Simulation summary

[r²SCAN] cubic Laves phase TaCr2, at T = 300 K (remark: metallic, and in good metals electrons carry most of the heat; the lattice part leaves out scattering by electrons, so may be too high): Wiedemann–Franz electronic thermal conductivity at 300 K = 19 W/(m·K), lattice contribution to the thermal conductivity = 36 W/(m·K), lattice thermal conductivity without isotope scattering = 37 W/(m·K), κ_L at 100 nm grain size = 16 W/(m·K), phonon thermal diffusivity = 13 mm²/s, constant-volume heat capacity = 2.76 MJ/(m³ K), heat-capacity-weighted relative anharmonic linewidth (% of phonon frequency) = 0.25